Computed values

1. WMo2ReS8 (Pmm2, no. 25), uniaxially strained by +3% along [100]: GFN1-xTB (tight binding) (remark: doubtful: it relaxed to a cell whose proportions differ from the given one's by over 8%) density of states within about 0.4 eV of the Fermi level 0.205 states/eV per atom, energy relative to the unstrained cell 5.518 meV/atom, uniaxial stress, positive in tension 3.438 GPa